compound	case	method	remark	result
the aqueous cleavage of the Si-O bond of Si(OSiH3)(OH)2-OH (a cluster model of SiO2) by two HF	3 further explicit waters, etchant at 1 mol/L, its parts already together, an alternative to the lowest path found, associative path	DLPNO-CCSD(T)/CBS//B3LYP-D4 plus ωB97M-V/SMD solvation	this method missed its lab check	effective activation Gibbs energy at 25 °C (maximum rise above the lowest preceding minimum, reactants included) 72.5 kJ mol⁻¹
the aqueous cleavage of the Si-Ge bond of Si(GeH3)2(OH)-GeH3 (a cluster model of SiGe) by HF with H3O⁺	3 further explicit waters, etchant at 1 mol/L, its parts already together, associative path	r²SCAN-D4/SMD//B3LYP-D4	this method missed its lab check; ωB97M-V's barriers for Ge and SiGe are far above those from measured etch rates	effective activation Gibbs energy at 25 °C (maximum rise above the lowest preceding minimum, reactants included) 109.0 kJ mol⁻¹; log10(k_Eyring/s⁻¹) per bond at 25 °C with 1 mol/L pre-associated etchant -6.3
aqueous etch step in which water, assisted by NH3, cleaves the Si-Si bond of the Si cluster model SiF3-SiH3	1 M etchant, 3 more waters treated explicitly, associative channel, distinct from the lowest-lying path found	LC-ωPBE-D3(BJ)/SMD//B3LYP-D4	this method missed its lab check	effective activation Gibbs energy at 25 °C (maximum rise above the lowest preceding minimum, reactants included) 92.6 kJ mol⁻¹
breaking of the Si-O bond in a cluster model of SiO2, Si(OH)2F-OSiH3, on reaction with HF in the aqueous phase	with 2 extra explicit water molecules and 1 M etchant, via an associative route	ωB97M-V/C-PCM//B3LYP-D4	this method missed its lab check	effective activation Gibbs energy at 25 °C (maximum rise above the lowest preceding minimum, reactants included) 56.6 kJ mol⁻¹; lg(k/s⁻¹) per bond from Eyring theory at 25 °C and c(etchant) = 1 mol/L 2.9
cleavage of the Si-N bond in Si(NHSiH3)F2-NHSiH3 (a Si3N4 model cluster) by aqueous F⁻	1 M etchant, 3 more waters treated explicitly, associative channel, distinct from the lowest-lying path found	ωB97M-V/SMD//B3LYP-D4	this method missed its lab check; ωB97M-V's Si-N barriers are far below those from measured etch rates	effective activation Gibbs energy at 25 °C (maximum rise above the lowest preceding minimum, reactants included) 63.3 kJ mol⁻¹
the aqueous cleavage of the Si-N bond of Si(NH2)2(OH)-NHSiH3 (a cluster model of silicon nitride) by HF2⁻	1 further explicit water, etchant at 1 mol/L, associative path	DLPNO-CCSD(T)/CBS//B3LYP-D4 plus ωB97M-V/SMD solvation	this method missed its lab check; probably overstates the barrier, as another protonated group would leave first; with so few waters the barrier may be far off; ωB97M-V's Si-N barriers are far below those from measured etch rates	effective activation Gibbs energy at 25 °C (maximum rise above the lowest preceding minimum, reactants included) 72.1 kJ mol⁻¹; lg(k/s⁻¹) per bond from Eyring theory at 25 °C and c(etchant) = 1 mol/L 0.2
splitting of the silicon model compound SiH2(SiH3)-SiH3 at the Si-Si bond by HF in water	reactants plus 4 explicit H2O, etchant conc. 1 M, direct non-adduct route	LC-ωPBE-D3(BJ)/SMD//B3LYP-D4	this method missed its lab check	effective activation Gibbs energy at 25 °C (maximum rise above the lowest preceding minimum, reactants included) 120.9 kJ mol⁻¹; lg(k/s⁻¹) per bond from Eyring theory at 25 °C and c(etchant) = 1 mol/L -8.4
breaking of the Sc-N bond in a cluster model of ScN, Sc(OH)F(H2O)-NHSc(OH)2(H2O), on reaction with HCl in the aqueous phase	3 extra explicit H2O, [preassociated etchant] = 1 M, via initial coordination of the entering group to the metal	ωB97M-V/C-PCM//B3LYP-D4	this method missed its lab check; the metal has fewer neighbors than in many solids, so may react far more easily than its film; the metal may hold too few waters; ωB97M-V's barriers on metals are below measured ones; forms with a further bridge, which can be much lower, were left out	effective activation Gibbs energy at 25 °C (maximum rise above the lowest preceding minimum, reactants included) 54.6 kJ mol⁻¹; log10(k_Eyring/s⁻¹) per bond at 25 °C with 1 mol/L pre-associated etchant 3.2
the aqueous oxidation of the Ge-Si bond of Ge(OH)2-Si on an edge of a ten-atom cage cut from silicon and capped with H, as on a (100) face, with Si elsewhere (a cluster model of SiGe) by peracetic acid	3 further explicit waters, etchant at 1 mol/L, multistep oxidation	PBE0-D3(BJ)/SMD//B3LYP-D4	this method missed its lab check; ωB97M-V's barriers for Ge and SiGe are far above those from measured etch rates	effective activation Gibbs energy at 25 °C (maximum rise above the lowest preceding minimum, reactants included) 91.4 kJ mol⁻¹; lg(k/s⁻¹) per bond from Eyring theory at 25 °C and c(etchant) = 1 mol/L -3.2
aqueous-phase scission of the Si-N linkage of the cluster Si(NH2)2(OH)-N(SiH3)2 (model for Si3N4) by HO2⁻, keeping the anion's O-O bond unbroken	with 3 extra explicit water molecules and 1 M etchant, via an associative route	LC-ωPBE-D3(BJ)/SMD//B3LYP-D4	this method missed its lab check; ωB97M-V's Si-N barriers are far below those from measured etch rates	effective activation Gibbs energy at 25 °C (maximum rise above the lowest preceding minimum, reactants included) 58.0 kJ mol⁻¹; lg(k/s⁻¹) per bond from Eyring theory at 25 °C and c(etchant) = 1 mol/L 2.6
aqueous etch step in which water, assisted by NH3, cleaves the Si-Si bond of the Si cluster model SiH(SiH3)F-SiH3	1 M etchant, 3 more waters treated explicitly, associative channel, distinct from the lowest-lying path found	ωB97M-V/SMD//B3LYP-D4	this method missed its lab check	effective activation Gibbs energy at 25 °C (maximum rise above the lowest preceding minimum, reactants included) 52.8 kJ mol⁻¹
H3O⁺-promoted hydrolysis of the Si–O bond in the Sn silicate model cluster SiF3-OSn(OH)3 in water	with 3 extra explicit water molecules and 1 M etchant, via an associative route	LC-ωPBE-D3(BJ)/SMD//B3LYP-D4	this method missed its lab check; a structure keeps a stray imaginary mode; the metal has fewer neighbors than in many solids, so may react far more easily than its film; the metal may hold too few waters; forms with a further bridge, which can be much lower, were left out	effective activation Gibbs energy at 25 °C (maximum rise above the lowest preceding minimum, reactants included) 35.9 kJ mol⁻¹; lg(k/s⁻¹) per bond from Eyring theory at 25 °C and c(etchant) = 1 mol/L 6.5
HF2⁻(aq) cleaving the Ge-Ge bond of Ge(OH)-Ge at a corner of a ten-atom germanium cluster capped with H modelling a (111) surface	1 M etchant, 3 more waters treated explicitly, associative channel, distinct from the lowest-lying path found	ωB97M-V/C-PCM//B3LYP-D4	this method missed its lab check; rough, as a constrained structure stands in for a saddle; ωB97M-V's barriers for Ge and SiGe are far above those from measured etch rates	effective activation Gibbs energy at 25 °C (maximum rise above the lowest preceding minimum, reactants included) 142.3 kJ mol⁻¹
attack of HCl(aq) that breaks the Si–N bond of Si(NH2)2F-NHSiH3 (a cluster representing silicon nitride)	3 additional explicit water molecules, 1 M preassociated etchant, alternative associative pathway, not the lowest path found	ωB97M-V/C-PCM//B3LYP-D4	this method missed its lab check; ωB97M-V's Si-N barriers are far below those from measured etch rates	effective activation Gibbs energy at 25 °C (maximum rise above the lowest preceding minimum, reactants included) 74.5 kJ mol⁻¹
SiGe cluster model Ge(SiH3)3-H undergoing Ge-H oxidation by H2SO5 in water	+3 explicit H2O, [preassociated etchant] = 1 M, one-step oxidation	LC-ωPBE-D3(BJ)/SMD//B3LYP-D4	this method missed its lab check; B3LYP-D4 and ωB97M-V disagree, so the saddle may be misplaced; ωB97M-V's barriers for Ge and SiGe are far above those from measured etch rates	effective activation Gibbs energy at 25 °C (maximum rise above the lowest preceding minimum, reactants included) 138.5 kJ mol⁻¹; log10(k_Eyring/s⁻¹) per bond at 25 °C with 1 mol/L pre-associated etchant -11.5
aqueous oxidation of the Si-Sb bond of Si(OH)3-SbH2 (a cluster model of antimony-doped silicon) by peracetic acid	concerted oxidation with 3 additional explicit waters, etchant concentration 1 mol L⁻¹	ωB97M-V/C-PCM//B3LYP-D4	this method missed its lab check	effective activation Gibbs energy at 25 °C (maximum rise above the lowest preceding minimum, reactants included) 78.9 kJ mol⁻¹; lg(k/s⁻¹) per bond from Eyring theory at 25 °C and c(etchant) = 1 mol/L -1.0